Computed values

| formula | space group | system | theory | remark | highest Γ-point phonon frequency [cm-1] |
|---|---|---|---|---|---|
| Al3BN3P | P3m1, trigonal | at the lattice parameters of Ga3BN3P | PET-OMat-S (machine-learned potential) | without LO-TO splitting | 831 |
| CuHg2GaTeS3 | P1, triclinic | - | r²SCAN | without LO-TO splitting | 326 |
| Cs3RbPd2Te4 | C2 | at 1 GPa | PBEsol | without LO-TO splitting | 207 |
| SbAlO2S | P4mm | - | MACE-MPA-0 (machine-learned potential) | without LO-TO splitting | 513 |
| VPd2 intermetallic | Immm, orthorhombic | under uniaxial strain of -2.4% in the [001] direction | HSE06 | without LO-TO splitting | 233 |
| Ir2Ag5 intermetallic | C2/m, monoclinic | - | r²SCAN | without LO-TO splitting | 192 |
| scandium lead titanium oxide Sc2PbTiO6 | R3, rhombohedral | - | HSE06 | without LO-TO splitting | 690 |
| cadmium silicide Cd2Si | Fm-3m, cubic | - | vdW-DF2 | without LO-TO splitting | 102 |
| MgTiCuZn | F-43m | at 10 GPa | PBEsol | without LO-TO splitting | 330 |
| Ni5SiAs | P4/mmm | - | PBEsol | without LO-TO splitting | 329 |
| SrPdZn3 intermetallic | I4mm, tetragonal | - | HSE06 | without LO-TO splitting | 172 |
| PtSi3C3Sn | Pm | - | r²SCAN | without LO-TO splitting | 760 |